Calculated properties

| Crystal | Symmetry | Case | experimental value | Theory | Remark | Result |
|---|---|---|---|---|---|---|
| LiLa2AgO2S2 | P-4m2 | - | - | DFT-HSE06 | - | calculated lowest direct bandgap 3.373 eV; hole conductivity effective mass (directional harmonic mean) 0.678 m_e |
| Mg2SnGeP4 | I-4 | - | - | MACE-MPA-0 (machine-learned potential) | - | second-order elastic constant C44 34.76 GPa; Poisson's ratio ν_H in the Hill approximation 0.350; longitudinal acoustic velocity (polycrystalline average) 5.792 km/s; polycrystalline shear wave velocity 2.780 km/s; θ_D^el 323.7 K |
| Ti4PbSb | P-6m2 | - | - | SevenNet-l3i5 (machine-learned potential) | - | formation energy per atom -0.2 eV per atom |
| tetragonal CsO2 | I4/mmm | +2.4% biaxial strain in the (001) plane, other dimensions held | - | WC | doubtful: the average over energy may be far from the value at the Fermi level itself, and can even change the other way | density of states N(E) averaged over approximately E_F ± 0.2 eV 2.319 states/eV per atom |
| Fe2Co2Ga | R-3m | - | - | DFT (LDA) | - | bulk modulus K 230 GPa |
| C2F6Te | P2_1/m | - | - | evGW0@r2SCAN | - | calculated band gap E_g 5.5 eV |
| MnAu5Sb | P4/mmm | - | - | DFT (LDA) | - | bulk modulus K 135 GPa |
| orthorhombic calcium zirconate | - | at 12 GPa | CaZrO3 (perovskite type, Pnma) at ambient pressure: density = 4.621 g/cm³ (X-ray cell volume); CaZrO3 (perovskite, Pnma): a = 4.02 Å (on the paper's own axes) | DFT-HSE06 | - | unit cell dimension a 5.662 Å; lattice constant b 7.831 Å; cell parameter along the c axis 5.453 Å; crystallographic density D_x 4.926 g/cm³; ⟨d_NN⟩ 2.102 Å; min. O–1NN distance 2.060 Å |